DFT results

crystal, space group, case, functional, remark, result
tetragonal TmAgTe2, -, -, r²SCAN+SOC, -, "largest spin moment on one atom 1.571 μB; largest orbital moment on one atom, in size 1.032 μB"
Ni4GeSi3, #99, -, MACE-MPA-0 (machine-learned potential), -, volume 11.9 Å³ per atom
FePd6Ni, P4/mmm, -, MACE-MPA-0 (machine-learned potential), -, shear modulus (Hill average) 69.72 GPa; Young's modulus (Hill average) 183.6 GPa; elastic constant C11 223.0 GPa; elastic constant C12 140.0 GPa; elastic constant C13 140.0 GPa; elastic constant C33 219.5 GPa
AlNbC2, #123, -, MACE-MPA-0 (machine-learned potential), without LO-TO splitting, highest zone-center phonon frequency 396 cm⁻¹
Au2AlGaO4, #166, -, DFT-HSE06, -, formation energy -1.55 eV per atom
CsReCl6, #166, at 3 GPa, MACE-MPA-0 (machine-learned potential), -, volume 27.6 Å³ per atom
GeF4, I-43m, at 1 GPa, mBJ, -, onset of strong absorption (10 per μm) 10.07 eV; reflectance at 589 nm 1.383 %; refractive index at 589 nm 1.267; extinction coefficient at 589 nm 0.000; refractive index at 193 nm 1.307; extinction coefficient at 193 nm 0.000
Ag3Rh3Ir6Al4, #8, -, MACE-MPA-0 (machine-learned potential), -, bulk modulus 195 GPa
YSi2 (yttrium disilicide), #191, +2.25% shear strain between [1-100] and [11-20], DFT (LDA), "doubtful: the k-mesh, or the interpolation on it, may be too coarse", energy relative to the unstrained cell -1.183 meV/atom; shear stress -0.588 GPa
Ba2ScBiO6, #148, on the lattice of Pb2ScBiO6, DFT-PBEsol, doubtful, hole mass (harmonic mean over directions) 2.363 m_e
Pb3Zn4Se7, #8, -, DFT-PBEsol, -, formation energy -0.46 eV per atom
K2NaYCl6, R-3, -3% biaxial strain in the (0001) plane, DFT-r2SCAN, -, onset of strong absorption (10 per μm) 6.055 eV; reflectance at 589 nm 6.645 %; refractive index at 589 nm 1.695; extinction coefficient at 589 nm 0.000; refractive index at 193 nm 2.161; extinction coefficient at 193 nm 0.945
Si2H7N3O2, #2, -, rVV10, -, mean electron effective mass 3.03 electron masses
CsBe4P3, #123, -, mBEEF, -, calculated smallest direct gap 1.278 eV
Pd6PTe2, #107, -, DFT-PBEsol, -, formation energy -0.26 eV per atom
Cu2ZnGeSTe3, #38, -, optPBE-vdW, doubtful: it includes the strain energy of another functional's geometry, formation energy -0.21 eV per atom